## BaSnP2O8 (space group C2/m, no. 12), uniaxial ε_[010] = -4.5%, ε_⊥ = 0
DFT (PBE) results
effective mass of electrons: 0.69 m_e

## ScCu2InO4 (space group C2/m)
DFT (PBE) results
effective mass of electrons: 0.51 m_e

## AlAsO4 (space group P3121)
LAK results
effective mass of electrons: 0.47 m_e

## W3MoS4Se4 (space group Pm, no. 6), +1.5% uniaxial deformation along [010]
DFT (LDA) results
effective mass of electrons: 0.67 m_e

## ZrTiO4 (space group Pnc2, no. 30)
DFT (LDA) results
effective mass of electrons: 2.55 m_e

## BaPbZr2O6 (space group P4/mmm, no. 123), biaxial ε_∥ = +1%, (001) plane
DFT (PBE) results
remark: doubtful
effective mass of electrons: 0.47 m_e

## ZnInGaTe4 (space group C2), +1.5% biaxial strain in the (001) plane
DFT (PBEsol) results
effective mass of electrons: 0.09 m_e

## Ca6PAs3 (space group R-3m, no. 166)
LAK results
effective mass of electrons: 0.65 m_e

## VReSe4, freestanding sheet
GLLB-SC results
effective mass of electrons: 0.57 m_e

## AlIn2N3 (space group Cmcm, no. 63)
rev-vdW-DF2 results
effective mass of electrons: 0.10 m_e

## Sn3Ge3Si6N16 (space group P1), -2.25% biaxial strain in the (010) plane
DFT (r2SCAN) results
effective mass of electrons: 0.36 m_e

## Cd2ZnCl6 (space group P-3m1, no. 164), uniaxial ε_[11-20] = +4.5%, ε_⊥ = 0
PBE+D4 results
effective mass of electrons: 0.38 m_e

## Sc2InAlO6 (space group R3, no. 146), biaxial ε_∥ = -1%, (0001) plane
DFT (PBEsol) results
effective mass of electrons: 0.52 m_e

## InScN2 (space group P4/mmm, no. 123)
RPBE results
remark: doubtful: the gap is so narrow that the bands may be inverted
effective mass of electrons: 0.08 m_e

## Ba4Zn2AsPBi2 (space group Cm), +3% biaxial strain in the (001) plane
DFT (PBE) results
effective mass of electrons: 0.71 m_e

## Mg6PAs3 (space group R-3m, no. 166)
DFT (LDA) results
effective mass of electrons: 0.29 m_e

## NaBaZrBiO6 (space group F-43m, no. 216), biaxial ε_∥ = -0.5%, (001) plane
vdW-DF-C09 results
remark: doubtful
effective mass of electrons: 0.34 m_e

## Y3Ga2AlN6 (space group Cm, no. 8)
DFT (PBE) results
effective mass of electrons: 0.25 m_e

## Sr2HfTiO6 (space group Fm-3m), +2.4% biaxial strain in the (001) plane
DFT (PBEsol) results
effective mass of electrons: 0.64 m_e

## LaNbO4 (space group P-4m2, no. 115), cell parameters taken from YNbO4
DFT (r2SCAN) results
effective mass of electrons: 0.80 m_e

## Ca2H3PO6 (space group P-62m, no. 189)
DFT (LDA) results
effective mass of electrons: 0.47 m_e

## MgCdTi2O6 (space group R3), +1.2% uniaxial strain along [1-100]
DFT (PBE) results
remark: doubtful
effective mass of electrons: 2.72 m_e

## W4SeS7 (space group Cm, no. 8), biaxial ε_∥ = -0.8%, (100) plane
GFN1-xTB (tight binding) results
remark: doubtful
effective mass of electrons: 0.72 m_e

## W2Mo2Se3STe4, sheet, +1.5% biaxial strain in its plane
DFT (PBE) results
effective mass of electrons: 0.46 m_e

## GeTeO4 (space group Cmmm, no. 65), under 5 GPa
PBE+SOC results
effective mass of electrons: 0.83 m_e

## NaBiS2 (space group R-3m, no. 166), biaxial ε_∥ = -0.8%, (0001) plane
DFT (PBEsol) results
effective mass of electrons: 0.23 m_e

## YScAlN3 (space group Imm2), +1.2% uniaxial strain along [001]
DFT (PBEsol) results
effective mass of electrons: 0.28 m_e

## ZnSn3O4 (space group P4mm)
DFT (LDA) results
effective mass of electrons: 0.56 m_e

## Mo2STe3 (space group Imm2, no. 44), biaxial ε_∥ = -0.5%, (010) plane
r2SCAN+rVV10 results
effective mass of electrons: 0.63 m_e

## cubic perovskite PbSnO3 (space group Pm-3m)
DFT (LDA) results
effective mass of electrons: 0.25 m_e

## TiSnS4 (space group P-3m1, no. 164)
TPSS results
effective mass of electrons: 0.67 m_e

## GaAs
DFT (LDA) results
effective mass of electrons: 0.02 m_e
observed: electron mass 0.0665 m_e (Gamma valley)